Calculated properties

* GaN(0001) with 75% of the surface Ga atoms terminated by NH₂ and 25% by NH₃, after adsorption of 1.0 HCl/nm², reaction HCl(g) → HCl(surface, split or whole), periodic surface cell, 1.05 nm² in area: RPBE//r2SCAN+rVV10 (remark: not checked against measurements; a rebuilt layer, which a real surface needn't reach; the polar slab has an unscreened field) mean reaction energy (from zero up to this coverage) -1.03 eV
* amorphous multicomponent oxide with In, Ga and Zn cations in a mole ratio of 5:1:6, In atom (neighbours O at 2.05, 2.08, 2.12, 2.18 and 2.21 Å; nearest metal In at 3.03 Å; 2.67 Å from the defect) at interstitial H (charge +1; as a hydroxyl; nearest metals In at 2.6 Å, In at 2.7 Å, In at 2.7 Å, Zn at 2.9 Å and Ga at 2.9 Å): HSE06 on r2SCAN geometries (remark: such values missed their lab check, which had only other elements; a learned potential made the glass; includes a lasting rearrangement of the glass) quadrupole coupling C_Q of ¹¹⁵In -264 MHz, field-gradient asymmetry η 0.36
* ordered Ga₀.₅Al₀.₅Sb (P4̄m2, #115), Ir substitutional on Al (Ir_Al), alloy with ordered site occupancies: HSE06 distance from the Ir atom to its nearest neighbour, Sb (charge -2) 2.55 Å, displacement of the Ir atom from the lattice site (charge -2) 0.17 Å
* OSG network (SiCOH) of composition Si₃₀C₁₀O₅₅H₃₀ with a third as many CH3 groups as silicon atoms, reaction Si-CH3 + CH3OH → Si-OCH3 + CH4 of one molecule with one Si-CH3 bond, one bond chosen for a low TS, 1.84 Å long, coordination 3 O + 1 C at the attacked Si and 3 H + 1 Si at the leaving C, angles to the bond at that C 110°, 111°, 112°: r2SCAN+rVV10 (remark: the glass is a bond-switching model) zero-point correction to the energy of the molecule beside the bond before it reacts (relative to the free gas and the empty glass) 0.04 eV, zero-point correction to the transition-state energy (relative to the free gas and the empty glass) -0.07 eV, zero-point correction to the reaction energy (from the free gas and the empty glass, with the by-product removed to the gas) -0.01 eV
* CH₃CH₂OH* → CH₃CHOH* + H*, Rh(111), 2.5 Me-amd nm⁻² precoverage, 1.57 nm² cell, Me-amd: N,N'-dimethylacetamidinate: harmonic transition-state theory on r2SCAN+rVV10//rev-vdW-DF2 (remark: the same calculation in rev-vdW-DF2 missed its lab check on clean surfaces' barriers; any barrier to entering the layer is left out; the slab's lower magnetic state isn't used) log10 of the reaction probability per collision from the gas (300 °C, if the layer doesn't block it) -1.3
* pristine NiSi(010) in the Pnma setting with b as the smallest lattice parameter, surface Si atom (bonded to H, 4 Ni and Si; 0.2 Å above the adsorbate-free surface's top heavy atom) beside reacted BuSH (split into C4H9S (on Si) and H (on Si)), coverage 0.89 × 10¹⁴ cm⁻²: r2SCAN+rVV10 (remark: the thin slab distorts; the surface is metastable, as it has a lower form; other products may be lower) bond length Si-H 1.50 Å, shortest bond length Si-Ni 2.28 Å, longest bond length Si-Ni 2.38 Å, bond length Si-Si 2.57 Å
* beta-Ga2O3 (C2/m), F on O's site next to Mg on Ga's site, charge +1, spin 1/2, on the O site with 3 Ga at a mean 1.91 Å and the Ga site with 6 O at a mean 2.00 Å, about C1 symmetry, nucleus: Ga with 6 O at 1.93 to 2.11 Å, 2.11 Å from the atom with the most spin: HSE06 (remark: the isotropic part lacks core polarization) principal ⁶⁹Ga hyperfine value (smallest in size) -37.9 MHz, principal ⁶⁹Ga hyperfine value (middle in size) -38.6 MHz, principal ⁶⁹Ga hyperfine value (largest in size) -39.3 MHz
* Au self-diffusion along the Σ5 (001) twist grain boundary in fcc Au: r2SCAN (remark: this method missed its lab check) migration barrier of the Au vacancy (along [310]) 0.05 eV, migration barrier of the Au vacancy (along [-130]) 0.03 eV
* hydrolytic cleavage of the silicon–oxygen bond of the SiO₂ model compound SiF₃-OSiH₃ by H₃O⁺ in aqueous acid, 1 further explicit water, etchant at 1 mol/L, associative path: B3LYP-D4/C-PCM (remark: this method missed its lab check; with so few waters the barrier may be far off) Gibbs energy rise at 25 °C (between the two points that set ωB97M-V's barrier) 113.5 kJ/mol
* V-doped rutile TiO₂ (4 V on Ti sites and 1 Ti vacancy per 12 formula units), stress-free P1 cell, most stable atomic arrangement found, axes from the ideal rutile unit cell (a ≤ b): PBEsol (remark: not checked against measurements) lattice constant a 4.594 Å, lattice constant b 4.596 Å, lattice constant c 2.912 Å, volume per formula unit 30.74 Å³, largest deviation of a cell angle from 90° 0.1 degrees
* reaction Ir(MeCp)(chd)* → Ir(MeCp)* + chd* on Ir(111) precovered with 5.6 CO per nm², 1.61 nm² cell, chd: 1,3-cyclohexadiene: r2SCAN+rVV10//rev-vdW-DF2 (remark: the same calculation in rev-vdW-DF2 missed its lab check on clean surfaces' barriers; any barrier to entering the layer is left out; DFT didn't follow the whole path) energy of the transition state relative to the gas-phase reactant -0.58 eV
* gaseous Hf(NH2)3, name: triamidohafnium: binary-encounter-Bethe (BEB) theory on G0W0 levels//ωB97X-D3(BJ) (remark: not checked against measurements) total electron-impact ionization cross section at 50 eV 14.2 Å², total electron-impact ionization cross section at 70 eV 14.6 Å², total electron-impact ionization cross section at 100 eV 14.1 Å², total electron-impact ionization cross section at 200 eV 11.0 Å², total electron-impact ionization cross section at 500 eV 6.45 Å², total electron-impact ionization cross section at 1000 eV 3.90 Å²
* Ca-substituted polar orthorhombic Hf₀.₇₅Zr₀.₂₅O₂ with Ca on 6.25% of cation sites and 3.12% of the O sites vacant to compensate it, unstressed, one Hf₂₃Zr₇Ca₂O₆₂ SQS, +P to −P along the lowest unconstrained path located, 32 f.u. switched: PBEsol (remark: not checked against measurements) switching barrier 27.9 meV per formula unit
* C (Fd-3m), Cr on C's site, in its lowest form at each charge: DD-r2SCAN relaxation volume (charge -1, Fermi level at the valence band top) 10.1 Å³, relaxation volume (charge -1, Fermi level at the conduction band bottom) 9.3 Å³, slope of the formation energy with tensile biaxial strain in the (001) plane (charge -1, Fermi level at the valence band top, minimum over orientations) -557 meV/%, slope of the formation energy with tensile biaxial strain in the (001) plane (charge -1, Fermi level at the valence band top, maximum over orientations) -478 meV/%, slope of the formation energy with tensile strain under uniaxial stress along [110] (charge -1, Fermi level at the valence band top, minimum over orientations) -276 meV/%, slope of the formation energy with tensile strain under uniaxial stress along [110] (charge -1, Fermi level at the valence band top, maximum over orientations) -237 meV/%
* amorphous InGaZnO4 (cooled at 3 K/ps), O atom (bonded to 1 In, 1 Ga and 2 Zn; 2.50 Å from the defect) at an O vacancy with one H 2.4 Å away (charge -1; as H on metal; the missing O was bonded to 2 Ga and 1 Zn; the metals nearest to the vacant site are Zn at 1.4 Å, Ga at 1.4 Å, Ga at 2.0 Å, Zn at 3.4 Å and Zn at 3.7 Å): r2SCAN (remark: such values missed their lab check; a learned potential made the glass; it may ionize in a larger cell; metals trap two of the electrons, and in HSE06 such forms are almost never as stable as charge +1) quadrupole coupling C_Q of ¹⁷O 1.96 MHz, field-gradient asymmetry η 0.53
* surface step Al(CH₃)₂Cl₂* + RuCl₃* → Ru(CH₃)Cl₃* + Al(CH₃)Cl₂* on the Al/Ru-terminated (110) face of RuAl: optB88-vdW//rev-vdW-DF2 (remark: the same calculation in rev-vdW-DF2 missed its lab check; a bond is so stretched that an adsorbate may be little more than its pieces; close to its periodic image, so may depend on the cell's size; only an estimate, as no saddle converged; the top lies below the separated reactants or products) activation barrier from the separately adsorbed reactants -0.02 eV
* 4H-silicon carbide, Ta interstitial (Taᵢ), 4H polytype, charge +2, spin 1/2, about Cs symmetry, nucleus: Si with 3 C at 1.76 to 1.92 Å and 1 Ta at 2.26 Å, 2.26 Å from the atom with the most spin: PBEsol on HSE06 geometries (remark: the isotropic part lacks core polarization) isotropic ²⁹Si hyperfine coupling a 4.39 MHz, axial ²⁹Si hyperfine coupling b (A∥ = a + 2b) 1.69 MHz
* amorphous Ga-Zn oxide (Ga:Zn = 1:2), O atom (of a hydroxyl; neighbours Zn at 1.97 Å (which has 4 O), Zn at 2.01 Å (5 O), Zn at 2.05 Å (4 O); H at 0.980 Å; 0.98 Å from the defect) at interstitial H (charge +1; as a hydroxyl; nearest metals Zn at 2.3 Å, Zn at 2.4 Å, Ga at 2.5 Å, Zn at 2.5 Å and Zn at 2.6 Å): r2SCAN with half a core hole (remark: such values missed their lab check; a learned potential made the glass) shift of the onset of the O K-edge absorption (relative to the same atom without the defect) 2.78 eV, shift of the centroid of the O K-edge absorption (relative to the same atom without the defect) 1.52 eV
* hydroxylated monoclinic ZrO2(-111), with 2.3 terminal OH, 2.3 bridging OH and 2.3 H2O per nm², reaction O-H* + ZrCp(NMe2)3 → O-Zr(C5H5)(NMe2)2* + HNMe2 (first ligand exchange), 1.33 nm² cell: transition-state theory on rev-vdW-DF2//r2SCAN+rVV10 (remark: r2SCAN+rVV10 missed its lab check on barriers; a lower path may exist) log10 of the rate constant of crossing the barrier in s⁻¹ (from the adsorbed state, 100 °C) 10.6, log10 of the rate constant of crossing the barrier in s⁻¹ (from the adsorbed state, 200 °C) 11.2, log10 of the rate constant of crossing the barrier in s⁻¹ (from the adsorbed state, 300 °C) 11.6, log10 of the rate constant of crossing the barrier in s⁻¹ (from the adsorbed state, 400 °C) 11.9
* α-Al2O3 (R-3c), Re on Al's site, in its lowest form at each charge: DD-r2SCAN (remark: the supercell may bias an open shell's anisotropy; not checked against measurements) lowest principal value of the elastic dipole (positive if it expands the crystal) (charge +1, Fermi level at the valence band top) 11.4 eV, middle principal value of the elastic dipole (positive if it expands the crystal) (charge +1, Fermi level at the valence band top) 11.4 eV, highest principal value of the elastic dipole (positive if it expands the crystal) (charge +1, Fermi level at the valence band top) 18.3 eV
* surface reaction Ti(CH₃)Cl₃* + SiCl₃* → Ti(CH₃)Cl₂* + SiCl₄* on an Si-terminated (021) slab of C49-TiSi₂ (axes a < c < b): optB88-vdW//rev-vdW-DF2 (remark: this method puts whole depositions too far uphill; an adsorbed state has a lower form, perhaps behind a barrier; the surface itself rearranges) reaction energy (each species adsorbed separately) -0.13 eV
* surface reaction Al(dmap)(CH₃)* -> Al(CH₃)* + dmap* over the Al-terminated (101̄1) surface of Ni₂Al₃, dmap: 1-dimethylamino-2-propoxide: harmonic transition-state theory on rev-vdW-DF2 (remark: this method missed its lab check on barriers; DFT didn't follow the whole path) log10 of the forward rate constant in s⁻¹ (200 °C) 2.6, log10 of the forward rate constant in s⁻¹ (300 °C) 4.4, log10 of the forward rate constant in s⁻¹ (400 °C) 5.6, log10 of the backward rate constant in s⁻¹ (300 °C, per site at unit coverages) 1.9
* rutile tin dioxide, Ga substitutional on Sn neighboring a Ta substitutional on Sn (Ga_Sn–Ta_Sn), charge +1, spin 1/2, about Cs symmetry, nucleus: Sn with 6 O at 2.00 to 2.19 Å, 2.19 Å from the atom with the most spin: PBEsol on HSE06 geometries net spin on the atom (in its Voronoi cell) -0.005 electrons
* gaseous GeMe3(tBu), name: (tert-butyl)trimethylgermane: binary-encounter-Bethe (BEB) theory on G0W0 levels//ωB97X-D3(BJ) (remark: not checked against measurements) electron energy at the peak of the ionization cross section 69 eV
* reaction HF + GeF₂(OH)(SiH₃) → GeF₃(OH) + SiH₄ in aqueous solution, 1 M in pure H2O, no dissociation, no explicit solvent waters: r2SCAN-D4/SMD//B3LYP-D4 (remark: checked against only a few measurements; the continuum hydrates HF too weakly) Gibbs energy of reaction at 25 °C -16.9 kJ/mol
* gaseous Sn(OH), name: hydroxotin: G0W0@ωB97X-D3(BJ)//ωB97X-D3(BJ) (remark: not checked against measurements) binding energy of occupied level 7 (counted from the highest, with levels of like energy grouped) 16.5 eV, binding energy of occupied level 8 (counted from the highest, with levels of like energy grouped) 16.7 eV, binding energy of occupied level 9 (counted from the highest, with levels of like energy grouped) 29.9 eV
* interstitial Si near the interface of HfO2/SiO2 on Si(001), 1.3 Å into the amorphous HfO2 from interface 2, the first interface of SiO2 with HfO2, bonded to 1 Hf + 3 O at charge +2, bonded to 3 O + 1 Si at charge 0, Fermi level at the VBM of Si, against Si: HSE06 (remark: one site in one model; includes a wider rearrangement of the stack; its depth differs with its charge; not checked against measurements) formation energy (charge +2) 0.56 eV, formation energy (charge +1) 1.55 eV
* an extra Ir atom in amorphous Y2Si2O7, charge -1, mean over cells' lowest sites: r2SCAN (remark: a learned potential made the glass) Bader charge of Ir -0.61 e, net spin moment 0.0 μB
* otherwise clean InAs(111)B-2×2, reaction C2H5* → C2H5(g) (desorption of a radical) at a surface As adatom, a neighbouring As bears nothing, 1.92 nm² cell: rev-vdW-DF2//r2SCAN+rVV10 (remark: not checked against measurements) desorption energy 0.94 eV
* pentatitanium trisilicide (P6₃/mcm, #193), Brᵢ diffusion, parallel to [001] (fastest direction), Br₂ pressure of 1 bar, dilute-solution approximation, ignoring compound precipitation: r2SCAN + harmonic transition-state theory (remark: not checked against measurements; one saddle of the network is mostly a move of host atoms, with an assumed prefactor) log10 of the permeability in atoms/(m s) (100 °C) -18.9, log10 of the permeability in atoms/(m s) (400 °C) -3.2, log10 of the permeability in atoms/(m s) (800 °C) 4.2
* gaseous Fe(dmbd)(CO)2, name: dicarbonyl(2,3-dimethylbutadiene)iron: binary-encounter-Bethe (BEB) theory on G0W0 levels//ωB97X-D3(BJ) (remark: not checked against measurements; a ground state's spin is unsure) peak total electron-impact ionization cross section 26.5 Å², electron energy at the peak of the ionization cross section 82 eV
* amorphous In-Zn oxide (In:Zn = 2:1), In atom (bonded to 5 O at 2.12 to 2.23 Å), defect-free, quenched sample 6: HSE06 on r2SCAN geometries (remark: such values missed their lab check, which had only other elements; a learned potential made the glass) quadrupole coupling C_Q of ¹¹⁵In 124 MHz